Calculated properties

In3CuAu12 (space group P4/mmm), In-site Sn (SnIn) (site 1 of 2), 1/6 substitution | r²SCAN+SOC | density of states within about 0.4 eV of the Fermi level 0.321 states/eV per atom
Li3Na5 (space group Im-3m) | SCAN | density of states within about 0.4 eV of the Fermi level 0.474 states/eV per atom
A15 GaNb3 | DFT-LDA | density of states within about 0.4 eV of the Fermi level 1.221 states/eV per atom
Ca3NTe (space group R-3m) | rMS-RPBEl | density of states within about 0.4 eV of the Fermi level 0.366 states/eV per atom